formula; space group; functional; result
MgI2·2H2O; C2/m; rev-vdW-DF2; volume 17.5 A^3/atom
Ga1 La3 N1; Imma; DFT-r2SCAN; "calculated density 6.40 g/cc; E_coh per atom 4.84 eV/atom; electronic DOS g(EF) 0.49 per eV per atom"